1. tetragonal Li$_2$CuSn$_2$ in I4$_1$/amd: r2SCAN+rVV10 lowest Drude plasma frequency in any crystal direction 4.74 eV, highest Drude plasma frequency along any direction 5.35 eV, plasma frequency along the a axis 5.35 eV, b-axis plasma frequency 5.35 eV, plasma energy along the c direction 4.74 eV, root-mean-square band velocity at E$_F$ 8.63 10⁵ m/s
2. α-LuAlB$_4$: r²SCAN lowest Drude plasma frequency in any crystal direction 3.12 eV, highest Drude plasma frequency along any direction 5.44 eV, plasma frequency along the a axis 3.31 eV, b-axis plasma frequency 3.12 eV, plasma energy along the c direction 5.44 eV, root-mean-square band velocity at E$_F$ 7.32 10⁵ m/s